DFT (PBEsol) predicts that GeSiC2 (Pmm2) has a formation energy of 0.6 eV/atom.
DFT (PBEsol) predicts that FeCo2Ir2ZnGa2 (Imma) has a formation energy of -0.2 eV/atom.
rSCAN predicts that Hf2AuAl (I4/mmm) has a formation energy of -0.4 eV/atom.
r2SCAN meta-GGA gives Al2SbAs (P-6m2) a formation energy of -0.1 eV/atom.
r2SCAN meta-GGA predicts that Fe2Co3Sn (P-3m1) (remark: doubtful: it includes the strain energy of another functional's geometry) has a formation energy of -0.1 eV/atom.
PET-MAD-S 1.6+D3(BJ) (machine-learned potential) predicts that In2TeSe (P-6m2) (P-6m2 atomic arrangement with 0% mixed pairs) has a formation energy of -0.5 eV/atom.
SevenNet-0 (machine-learned potential) predicts that TiNiSi2 (Pmn2_1) has a formation energy of -0.6 eV/atom.
DFT (PBEsol) predicts that Ta2W6NbCr (Amm2) has a formation energy of 0.0 eV/atom.
PET-MAD-S 1.6 (machine-learned potential) predicts that Ag3Cu5 (Cm) has a formation energy of 0.1 eV/atom.
DFT (PBEsol) gives Cu2ZnSiSSe3 (Cm) a formation energy of -0.4 eV/atom.
SevenNet-l3i5 (machine-learned potential) gives Co7Ge (Fm-3m) a formation energy of 0.0 eV/atom.
HSE06 hybrid DFT gives AgRhGeS4 (Imma) (remark: doubtful: it includes the strain energy of another functional's geometry) a formation energy of -0.5 eV/atom.
vdW-DF-cx gives Ta2IrCo3Ni2 (Cmmm) (remark: doubtful: it includes the strain energy of another functional's geometry) a formation energy of -0.4 eV/atom.
WC gives LaInOSe2 (P4/nmm) (remark: doubtful: it includes the strain energy of another functional's geometry) a formation energy of -1.8 eV/atom.
r2SCAN meta-GGA predicts that C5FeSe5 (C2/c) (remark: doubtful: it includes the strain energy of another functional's geometry) has a formation energy of 1.0 eV/atom.
MACE-MPA-0 (machine-learned potential) predicts that FeRuGa (Cm) (remark: not the ground state) has a formation energy of -0.1 eV/atom.
DFT (PBEsol) gives Pd6AuCu2Sn3 (Pmmm) a formation energy of -0.4 eV/atom.
PET-OMAD-S (machine-learned potential) gives Ga3AlPSb3 (R3m) a formation energy of -0.1 eV/atom.
SevenNet-0 (machine-learned potential) predicts that AgSeO3 (P2_1/m) has a formation energy of -0.4 eV/atom.
HSE06 hybrid DFT predicts that HfNbSe2Te2 (P3m1) (remark: doubtful: it includes the strain energy of another functional's geometry) has a formation energy of -0.9 eV/atom.
HSE06 hybrid DFT gives Mn3SnN (Cmcm) (remark: doubtful: it relaxed to a cell whose proportions differ from the given one's by over 8%) a formation energy of -0.1 eV/atom.
DFT-LDA predicts that MnRuSe2 (P-4m2) has a formation energy of -0.2 eV/atom.
r2SCAN meta-GGA predicts that TaMo2Te6 (P-6m2) (remark: doubtful: it includes the strain energy of another functional's geometry) has a formation energy of -0.3 eV/atom.
SevenNet-0 (machine-learned potential) gives CoAgCu2 (Pmm2) a formation energy of 0.2 eV/atom.